PBE+D3(BJ) gives tin(II) oxide (Cmce) (started as Cmc21) a relative energy vs. the Cmce polymorph of 0.000 meV atom⁻¹.
SevenNet-0 (machine-learned potential) gives Ga (Im-3m) a relative energy vs. the Cmce polymorph of 29.25 meV atom⁻¹.